With r²SCAN with HSE06's shift, we obtain for amorphous 28GeO$_2$–22TiO$_2$–50TeO$_2$ (mol%) (remark: a learned potential made the glass) a computed optical gap E$_{opt}$ from Tauc extrapolation of 3.71 eV and an index of refraction at 633 nm of 2.077.
With r2SCAN, we obtain for amorphous In69Ga21Al10 oxide (remark: a learned potential made the glass) a static k value of 14.8.
With r2SCAN, we obtain for a-Si$_{0.66}$Al$_{0.34}$O$_{1.644}$N$_{0.124}$ (remark: a learned potential made the glass) a static k value of 5.10.
Calculations on amorphous 83.7HfO$_2$–16.3Ta$_2$O$_5$ (mol%) with r²SCAN+rVV10 (remark: a learned potential made the glass) yield a dens. of 8.980 g/cm³, a modulus of elasticity of 135 GPa, a mean coordination of the cations of 6.25, a mean bond length of 2.071 Å and a ΔE$_{form}$ of -3.51 eV per atom.
Calculations on amorphous 26.6In$_2$O$_3$–36.7SiO$_2$–36.7ZnO (mol%) with r²SCAN with HSE06's shift (remark: a learned potential made the glass) yield an index of refraction at 633 nm of 1.872.
Calculations on a-Si$_{54}$N$_{31}$H$_{15}$ (2.402 g/cc) with r2SCAN (remark: a learned potential made the glass) yield a static k value of 10.4.
Calculations on amorphous 49.3Y$_2$O$_3$–26.9ZrO$_2$–13.4SiO$_2$–10.4HfO$_2$ (mol%) with r2SCAN (remark: a learned potential made the glass) yield a static k value of 17.8.
Calculations on a-Si$_{40}$Te$_{60}$ with r²SCAN+rVV10 (remark: a learned potential made the glass) yield a dens. of 4.272 g/cm³, a modulus of elasticity of 21.5 GPa, a mean coordination of 2.81, a mean bond length of 2.514 Å and a ΔE$_{form}$ of 0.0280 eV per atom.
Calculations on amorphous 44.9In$_2$O$_3$-31.9ZnO-23.2SnO$_2$ (mol%) with r²SCAN+rVV10 (remark: a learned potential made the glass) yield a dens. of 6.685 g/cm³, a modulus of elasticity of 113 GPa, a mean coordination of the cations of 5.44, a mean bond length of 2.120 Å and a ΔE$_{form}$ of -1.75 eV per atom.
Calculations on amorphous Sn80Zn20 oxide with r²SCAN+rVV10 (remark: a learned potential made the glass) yield a dens. of 6.489 g/cm³, a modulus of elasticity of 120 GPa, a mean coordination of the cations of 5.61, a mean bond length of 2.058 Å and a ΔE$_{form}$ of -1.72 eV per atom.
With r²SCAN+rVV10, we obtain for amorphous 59ZrO$_2$–28BaO–13GeO$_2$ (mol%) (remark: a learned potential made the glass) a dens. of 5.219 g/cm³, a modulus of elasticity of 81.9 GPa, a mean coordination of the cations of 6.28, a mean bond length of 2.319 Å and a ΔE$_{form}$ of -3.32 eV per atom.
With r2SCAN, we obtain for amorphous Si61Al15Ti15B9 oxide (remark: a learned potential made the glass) a static k value of 5.59.